Task: estimate the DFT (r2SCAN) result for C on O's site next to a vacancy of O in alpha-quartz SiO2 (P3221) (remark: C_O–v_O(-2) has rearranged away from the named sites).
Answer: association energy (energy released on pairing) for (C_O–V_O)′′ from C_O′′ + V_O^× 1.16 eV

Q: What does DFT (r2SCAN) give for the Si_Hf-V_Hf complex in o-hafnia (Pca2_1, orthorhombic) (remark: the host may rearrange around Si_Hf–v_Hf(-2); v_Hf can rearrange into a lower defect)?
A: The association energy (energy released on pairing) for (Si_Hf–V_Hf)′′ from Si_Hf^× + V_Hf′′ is 1.20 eV.

Task: estimate the hybrid DFT (HSE06) result for the Sc_Zr-Y_Zr complex in m-zirconium dioxide (remark: the host may rearrange around Sc_Zr–Y_Zr(0); the host may rearrange around Sc_Zr(+1); the host may rearrange around Y_Zr(+1)).
Answer: association energy (energy released on pairing) for Fermi level at the host's own trapped hole's level 1.06 eV

Q: What does hybrid DFT (HSE06) give for the Ge_Si-Ti_Si complex in beta-silicon nitride (remark: Ge_Si–Ti_Si(-3) has rearranged away from the named sites; some electrons of Ge_Si–Ti_Si(-3) may be the host's own)?
A: The association energy (energy released on pairing) for (Ge_Si–Ti_Si)′′′ from Ge_Si′′ + Ti_Si′ is -0.59 eV.